[DFT-PBEsol] In3Al2As5 (space group C2/m), neutral Al vacancy, 30-atom cell, from the pure elements: formation energy E_f = 1.87 eV
[DFT-r2SCAN] V₆MnCo (space group P4/mmm, #123), Ni replacing Co, 1/4 substitution: cell parameter a = 4.112 Å, c = 5.802 Å, mean dopant-site bond length (CN = 8) = 2.545 Å, relative change in volume per atom = 0.247 %
[r2SCAN+D3(BJ)] Hf₃Te₂ (space group I4/mmm, #139): electronic density of states near the Fermi level (within about 0.4 eV) = 0.514 states/eV per atom
[SevenNet-l3i5 (machine-learned potential)] Ta₁₀BiSb (space group C2/m, #12) (remark: doubtful: it relaxed to a cell whose proportions differ from the given one's by over 8%): S-wave velocity of the polycrystalline material = 1.172 km/s, θD^el = 149.1 K
[DFT-HSE06] In₅AlP₃Sb₃ (space group Cm, #8): computed widest gap in the density of states around EF = 0.561 eV, computed energy gap between occupied and unoccupied states = 0.561 eV
[DFT-HSE06] yttrium selenide fluoride (space group P6₃/mmc, #194), (112̄0) surface plane, d_slab = 5.9 Å: computed Eg = 3.14 eV
[DFT-PBEsol] TmCo₂Ge₂ (space group I4/mmm, #139), (100) surface plane, d_slab = 3.9 Å: surface energy σ = 1.76 J/m²
[DFT (LDA)] Ba₂Pt₂Ga₂SnPbGe₂ (space group C2, #5): computed Eg = 0.00 eV
[DFT-r2SCAN] GeAs2Te4 (space group R-3m), Ir substituting for Ge, 1 in 4 (remark: doubtful: it includes the strain energy of another functional's geometry): substitution energy E_sub = 0.10 eV
[DFT-PBEsol] Nb₆CuAs₂ (space group P6̄2m, #189): crystal density = 8.682 g/cm³, average nearest-neighbor distance = 2.604 Å, cell parameter a = 6.950 Å, c = 3.524 Å, mean bond length at the As site for 9-fold coordination = 2.709 Å
[MACE-MPA-0 (machine-learned potential)] Pt₆PdAl (space group P4/mmm, #123), neutral Al vacancy, 32-atom simulation cell, with respect to the elemental phases: formation energy E_f = 3.52 eV
[DFT-HSE06] Ca9Sn3O2 (space group P-3m1), Ga substituting for Sn (site 2 of 2), 1 in 6 (remark: doubtful: the k-mesh, or the interpolation on it, may be too coarse): computed widest gap in the density of states around EF = 0.261 eV, computed energy gap between occupied and unoccupied states = 0.000 eV, net μ_spin per cell = 0.500 Bohr magnetons, maximum local spin moment = 0.051 Bohr magnetons
[rev-vdW-DF2] In3Ga2As2Sb3 (space group Imm2), neutral As vacancy (next to 4 Ga), 30-atom cell, from the pure elements (remark: doubtful: it includes the strain energy of another functional's geometry): formation energy E_f = 2.22 eV
[MS-B86bl] ZrMo₂SiC₄ (space group P3m1, #156), Ta replacing Zr, 1/4 substitution: electronic density of states near the Fermi level (within about 0.4 eV) = 0.322 states/eV per atom
[SevenNet-l3i5 (machine-learned potential)] SrRuGe₃ (space group I4mm, #107), Os replacing Ru, 1/5 substitution: substitution energy E_sub = 0.66 eV
[optB88-vdW] WSi₂C₃ (space group Imm2, #44), (100) surface plane, d_slab = 7.6 Å: electronic density of states near the Fermi level (within about 0.2 eV) = 0.283 states/eV per atom